First-principles data

compound	symmetry	method	result
VPO5H	C2/c	r2SCAN+U	local magnetic moment on V 0.83 Bohr magnetons
Co2CrTi3	P4/mmm	r2SCAN meta-GGA	local magnetic moment on Cr -1.90 Bohr magnetons; local magnetic moment on Co 1.27 Bohr magnetons
TlPuSn2I8	P2/m	r2SCAN+U	local magnetic moment on Pu 4.94 Bohr magnetons
Ir12FeMn3	P4/mmm	r2SCAN meta-GGA	local magnetic moment on Fe 3.20 Bohr magnetons
Fe4Ni7Rh	P-1	r2SCAN meta-GGA	local magnetic moment on Rh 0.69 Bohr magnetons
RhKIO6	P312	r2SCAN meta-GGA	local magnetic moment on Rh 0.49 Bohr magnetons
AgInCr4Se8	F-43m	r2SCAN meta-GGA	local magnetic moment on Ag -0.04 Bohr magnetons; local magnetic moment on Cr 2.94 Bohr magnetons
Al3GdEuO7	P21	r2SCAN meta-GGA	local magnetic moment on Eu 6.74 Bohr magnetons; local magnetic moment on Gd -6.86 Bohr magnetons